DFT results

adsorbed AlBr(N(CH3)2)3 on the aluminum-terminated (110) surface of Al3Ti was studied in rev-vdW-DF2 (remark: this method missed its lab check), where its formation energy (against Al(s), HBr(g), CH4(g), NH3(g) and H2(g)) equals 1.04 eV. Within DFT-HSE06, interstitial carbon near the interfaces of SiO2 on the polar basal faces of 4H-SiC (0.9 Å into the amorphous SiO2 from interface 2, the C face, (000-1), of 4H-SiC against SiO2, bonded to 2 O + 1 Si at charge +1, bonded to 2 O + 2 Si at charge -2, Fermi level at the VBM of 4H-SiC, against graphite) (remark: one site in one model; includes a wider rearrangement of the stack; the defect moves or rebonds away from this site; not checked against measurements) is found to have a formation energy (charge +1) of 2.54 eV.